SnV3O9 (Cc) / r2SCAN+U / gap slope with pressure: -59.1 meV/GPa / calculated gap slope with log volume: 2.26 eV / calculated least direct gap slope with log volume: 1.93 eV / log moment slope with log volume: -0.05 / hydrostatic bulk modulus: 38.3 GPa